Simulation summary

formula	method	remark	Eth (thermochemical, 0 K) [eV]
dissociative electron capture by gaseous NiOI to give NiO⁻ and atomic iodine	r2SCAN-D4//ωB97X-D3(BJ)	not checked against measurements; a ground state's spin is unsure	1.08